First-principles data

- regular C-C bond with an added S atom near the SiO₂/polar-face 4H-SiC interface (model 4), 4H-SiC(0001) Si-face/SiO₂, interface no. 1, 1.1 Å on the semiconductor side: DFT (r2SCAN) (remark: one site in one model; one charge is only metastable; the defect moves or rebonds away from this site; the same calculation in HSE06 missed its lab check) thermodynamic charge-state transition energy (+2/+1) measured from the valence band top of 4H-SiC -0.24 eV, thermodynamic charge-state transition energy (+2/0) measured from the valence band top of 4H-SiC -0.26 eV, thermodynamic charge-state transition energy (+1/0) measured from the valence band top of 4H-SiC -0.28 eV, thermodynamic charge-state transition energy (0/-1) measured from the valence band top of 4H-SiC 3.83 eV, thermodynamic charge-state transition energy (0/-2) measured from the valence band top of 4H-SiC 3.46 eV